Computed values

[vdW-DF3-opt1] BaIr2GaSn (P4/nmm), (100) surface, 8.9 Å film: density of states within about 0.2 eV of the Fermi level = 0.514 states/eV per atom
[PBEsol] Au-Ni-Bi compound AuNiBi₂ (P3̄m1): density of states within about 0.2 eV of the Fermi level = 0.474 states/eV per atom, mean Fermi velocity = 6.165 10⁵ m/s